First-principles data

- amorphous-phase InGaZnO4, Zn atom (bonded to 4 O; 2.57 Å from the defect) at an O vacancy holding one H (charge +1; as H on metal; the missing O was bonded to 2 Ga and 2 Zn; nearest metals Zn at 1.7 Å, Ga at 1.7 Å, Ga at 2.3 Å, Zn at 2.6 Å and Zn at 3.6 Å): r2SCAN (remark: such values missed their lab check; a learned potential made the glass) electric quadrupole interaction constant C_Q(⁶⁷Zn) -17.1 MHz, EFG asymmetry parameter η 0.56